NdIr₅ in P6/mmm by DFT (r2SCAN) → states at the Fermi level 1.22 per eV per atom
Ti2Ir5ZnB2 in P4/mbm by DFT (r2SCAN) → states at the Fermi level 0.20 per eV per atom
BaSrGa₂ in P4/mmm by DFT (r2SCAN) → states at the Fermi level 0.54 per eV per atom
V₅Ga₂Ge in I4/mcm by DFT (r2SCAN) → states at the Fermi level 0.33 per eV per atom
NiIrO₄ in I4₁md by r2SCAN+U → states at the Fermi level 0.37 per eV per atom
Mg₃Ag₃In₂ in Pmmn by DFT (r2SCAN) → states at the Fermi level 0.22 per eV per atom
Ca3Ag4Ge4 in Immm by DFT (r2SCAN) → states at the Fermi level 0.44 per eV per atom
La2MgGe3 in Pnma by DFT (r2SCAN) → states at the Fermi level 0.11 per eV per atom
Ca2PtGeSi2 in Fmmm by DFT (r2SCAN) → states at the Fermi level 0.32 per eV per atom
Ni₃Zn₂Ge in Cmmm by DFT (r2SCAN) → states at the Fermi level 0.49 per eV per atom
MgNi₁₅Ge₄ in P4/mmm by DFT (r2SCAN) → states at the Fermi level 0.55 per eV per atom
YMg₃Sn₆ in P2₁/m by DFT (r2SCAN) → states at the Fermi level 0.36 per eV per atom